With r2SCAN+rVV10, we obtain for amorphous silicon-antimony-tellurium (20 at.% Si, 43 at.% Sb and 37 at.% Te) (remark: a learned potential made the glass) a density of 5.269 g/cm³, a Young's modulus of 25.157 GPa, a mean coordination of 2.890, a mean bond length of 2.726 Å and a formation energy of 0.073 eV/atom.
With r2SCAN+rVV10, we obtain for amorphous Si39Y36Al25 oxynitride with 20% N (remark: a learned potential made the glass) a density of 3.81 g/cm³.
Calculations on amorphous cobalt-iron-tantalum-niobium (49 at.% Co, 23 at.% Fe, 15 at.% Ta and 13 at.% Nb) with r2SCAN meta-GGA (remark: a learned potential made the glass; some cells are partly ordered) yield a density of 10.3 g/cm³.
Calculations on amorphous cobalt-chromium-boron (75 at.% Co, 5 at.% Cr and 20 at.% B) with r2SCAN meta-GGA (remark: a learned potential made the glass) yield a density of 8.22 g/cm³.
Calculations on amorphous Si25.6Y7.7Mg7.3O38N21.4 with a learned potential yield a density of 3.307 g/cm³, a number density of 79.972 atoms/nm³ and a mean coordination of the cations of 4.622.
Calculations on amorphous Al76Hf17Si7 oxynitride with 8% N with r2SCAN+rVV10 (remark: a learned potential made the glass) yield a density of 4.556 g/cm³, a Young's modulus of 165.697 GPa, a mean coordination of the cations of 4.865, a mean bond length of 1.877 Å and a formation energy of -3.115 eV/atom.
Calculations on amorphous Ti19.1Ta10.3Nb1.9O68.7 with r2SCAN+rVV10 (remark: a learned potential made the glass) yield a density of 5.42 g/cm³.
Calculations on amorphous Ga66Zn18In8Sn8 oxide with r2SCAN+rVV10 (remark: a learned potential made the glass) yield a density of 5.59 g/cm³.
Calculations on amorphous gallium-germanium-silicon-tellurium (10 at.% Ga, 35 at.% Ge, 8 at.% Si and 47 at.% Te) with a learned potential yield a density of 5.057 g/cm³, a number density of 32.191 atoms/nm³ and a mean coordination of 3.205.
With r2SCAN+rVV10, we obtain for amorphous Zn23.6Sn9Ga5.6Al4.7O57.1 (remark: a learned potential made the glass) a density of 5.593 g/cm³, a Young's modulus of 104.972 GPa, a mean coordination of the cations of 4.661, a mean bond length of 1.979 Å and a formation energy of -1.861 eV/atom.
With a learned potential, we obtain for amorphous germanium-silicon-tellurium-selenium (40 at.% Ge, 14 at.% Si, 21.6 at.% Te and 24.4 at.% Se) a density of 4.547 g/cm³, a number density of 34.306 atoms/nm³ and a mean coordination of 3.119.
Calculations on amorphous Si50Mg32B18 oxynitride with 6% N with r2SCAN+rVV10 (remark: a learned potential made the glass) yield a density of 2.574 g/cm³, a Young's modulus of 80.403 GPa, a mean coordination of the cations of 4.068, a mean bond length of 1.750 Å and a formation energy of -2.759 eV/atom.